compound  space group  case  functional  magnetic moment of Ni (at the transition state) [μB]  relaxation volume (at the transition state) [Å³]  shortest Ni-Al distance (at the transition state) [Å]  shortest Ni-V distance (at the transition state) [Å]
hexagonal AlCV2  P6_3/mmc, hexagonal  Ni hopping between interstitial positions  r2SCAN meta-GGA  0  11.7  2.10  2.36